Simulation summary

K2CuIrH6 (P-3m1), (11-20) surface, 5.6 Å film by HSE06 hybrid DFT => slab thickness between the outermost nuclei 4.681 Å, minimum interatomic distance 1.675 Å
Ga2PtY2(010) surface (No. 12), 8.5 Å slab by r2SCAN meta-GGA (remark: doubtful: the cells may differ in a second way, such as a distortion that only some of them made, so their differences needn't come from the stated change) => slab thickness between the outermost nuclei 6.860 Å, minimum interatomic distance 2.448 Å